Computed values

With rev-vdW-DF2, we obtain for CHOH adsorbed on Ru(0001) with an O precoverage of 5.9 nm⁻² (simulation cell of 1.02 nm² in the surface plane) (remark: this method missed its lab check on clean surfaces; an adsorbed state may be short-lived) a change in adsorption energy relative to the clean surface (positive = weaker binding) of 0.03 eV. Calculations on CH₃CH₂O adsorbed on ethylbenzene-precovered Mo(110) (1.7 PhEt/nm²) (1.75 nm² cell, PhEt: ethylbenzene) with RPBE//rev-vdW-DF2 (remark: the same calculation in rev-vdW-DF2 missed its lab check on clean surfaces; the search may have missed a lower arrangement of the layer; the clean surface's cell may differ in width) yield a change in adsorption energy relative to the clean surface (positive = weaker binding) of 0.36 eV. Calculations on CH₃OH on Ir(211) with 1.6 hfac nm⁻² preadsorbed (1.82 nm² cell, hfac: hexafluoroacetylacetonate) with rev-vdW-DF2 (remark: this method missed its lab check on clean surfaces; the clean surface's cell may differ in width) yield a change in adsorption energy relative to the clean surface (positive = weaker binding) of -0.62 eV. Calculations on C₂H₅* on Rh(111) bearing 2.5 pre-adsorbed N,N′-dimethylacetamidinate (Me-amd) ligands per nm² (1.57 nm² cell, Me-amd: N,N'-dimethylacetamidinate) with rev-vdW-DF2 (remark: this method missed its lab check on clean surfaces; the clean surface's cell may differ in width) yield a change in adsorption energy relative to the clean surface (positive = weaker binding) of 0.05 eV. With optB88-vdW//rev-vdW-DF2, we obtain for SiH₂I₂* on Co/Si-terminated CoSi(100) precovered with 5.1 I*/nm² (simulation cell of 1.17 nm² in the surface plane) (remark: the same calculation in rev-vdW-DF2 missed its lab check on clean surfaces; it may split as it lands; an adsorbate has partly split; an adsorbed state may be short-lived; the search may have missed a lower arrangement of the layer; it binds differently on the clean surface) a change in adsorption energy relative to the clean surface (positive = weaker binding) of 1.89 eV. With optB88-vdW//rev-vdW-DF2, we obtain for Al(CH3CH(CH2)CH3)3 adsorbed on Al-terminated RuAl(100) precovered with 1.2 dmbd per nm² (1.61 nm² cell, dmbd: 2,3-dimethylbutadiene) (remark: the same calculation in rev-vdW-DF2 missed its lab check on clean surfaces; it binds differently on the clean surface) a change in adsorption energy relative to the clean surface (positive = weaker binding) of 0.39 eV. With r2SCAN+rVV10//rev-vdW-DF2, we obtain for W(CH₃)₆ on the Si-precovered (14.5 atoms nm⁻²), Si-terminated tetragonal WSi₂(112) surface (simulation cell of 1.24 nm² in the surface plane) (remark: the same calculation in rev-vdW-DF2 missed its lab check on clean surfaces; an adsorbed state may be short-lived; the search may have missed a lower arrangement of the layer; it binds differently on the clean surface) a change in adsorption energy relative to the clean surface (positive = weaker binding) of -0.08 eV. Calculations on Al(N(CH3)2)3 adsorbed on Al/Ni-terminated NiAl(110) precovered with 8.5 CO per nm² (simulation cell of 1.64 nm² in the surface plane) with optB88-vdW//rev-vdW-DF2 (remark: the same calculation in rev-vdW-DF2 missed its lab check on clean surfaces; it binds differently on the clean surface) yield a change in adsorption energy relative to the clean surface (positive = weaker binding) of 1.75 eV.